Simulation summary

We ran r2SCAN+rVV10 on CoSiTe4 [P2/c, #13] and found that its D_calc is 6.78 g cm⁻³, its ΔE vs. competing phases is 84 meV per atom, its E_coh is 3.39 eV per atom and its total DOS at the Fermi energy is 0.52 per eV per atom.

We ran r²SCAN on AlCo2Pr2 [C2/c, #15] and found that its D_calc is 6.84 g cm⁻³, its ΔE vs. competing phases is 106 meV per atom and its total DOS at the Fermi energy is 0.74 per eV per atom.